Simulation summary

* Sn2GeSiO8 [Imm2]: r²SCAN a-axis length 6.423 Å, unit-cell parameter b 6.461 Å, unit-cell parameter c 5.992 Å, mass density 6.225 g cm⁻³, mean nearest-neighbor separation 1.858 Å
* CuAu-ordered InGaSb2 [P-4m2]: GGA-PBE (remark: doubtful) single-crystal elastic constant C44 28.76 GPa, Poisson's ratio (Voigt–Reuss–Hill average) 0.274, Vickers hardness (empirical model) 3.235 GPa, speed of sound (longitudinal, polycrystalline) 3.586 km/s, shear sound speed (polycrystalline) 2.001 km/s, Debye temperature from elastic wave velocities 206.3 K
* In2GeSiO7 [Cm], (100)-plane biaxial strain: +0.75%: r²SCAN E_strained − E_unstrained 0.926 meV atom⁻¹, average in-plane stress (tensile positive) 1.587 GPa
* BaHfGe2Cl [Cc], +2.4% axial strain in the [100] direction: r²SCAN a-axis length 16.80 Å, unit-cell parameter b 5.365 Å, unit-cell parameter c 6.117 Å, mass density 6.131 g cm⁻³, mean nearest-neighbor separation 2.710 Å, minimum distance from Cl to its nearest neighbors 2.642 Å
* MoAl12 [Im-3], +2.25% shear strain between [110] and [001]: GGA-PBEsol N(E) within ~0.4 eV of EF 0.321 states/eV per atom, E_strained − E_unstrained 1.344 meV atom⁻¹, shearing stress (τ) 1.230 GPa
* RbKAu2 [Fm-3m], under an applied pressure of 2 GPa: GGA-PBEsol atomic volume 28.4 A^3/atom
* In5Sn [R32], (0001)-plane biaxial strain: -2%: GGA-PBEsol a-axis length 5.687 Å, unit-cell parameter c 16.69 Å, mass density 7.380 g cm⁻³, mean nearest-neighbor separation 3.275 Å, minimum distance from In to its nearest neighbors 3.267 Å, first-shell In bond distance (max.) 3.400 Å
* ZrHf2Nb2N5 [Imm2], with the lattice vectors of ZrTi2Nb2N5: GGA-PBE mean nearest-neighbor separation 2.181 Å, mean distance d_avg of the 6 nearest atoms from the Hf site 2.195 Å